First-principles data

Al3 Ni2 in P-3m1, #164, bound I–vacancy pair, with the vacancy on the Al site,, symmetry-distinct Al site of lowest energy, 5 I–Ni and 6 I–Al contacts / r2SCAN meta-GGA (remark: not checked against measurements; the lowest interstitial has a host atom off its site, which may take a high barrier to reach; in the undisturbed crystal it would dissolve less, bind to vacancies much more strongly and perhaps move faster; includes the vacancy's move to another kind of site) / binding energy of interstitial I to the vacancy (positive if they attract, without zero-point energy): 4.21 eV / binding energy of interstitial I to the vacancy (positive if they attract, with zero-point energy): 4.21 eV
RhAl (rhodium aluminide) in Pm-3m, #221, bound I–vacancy pair, with the vacancy on the Al site,, I coordinated by 8 Rh and 6 Al / r2SCAN meta-GGA (remark: not checked against measurements; the small cell strains the interstitial, raising its energy) / binding energy of interstitial I to the vacancy (positive if they attract, without zero-point energy): 7.40 eV / binding energy of interstitial I to the vacancy (positive if they attract, with zero-point energy): 7.42 eV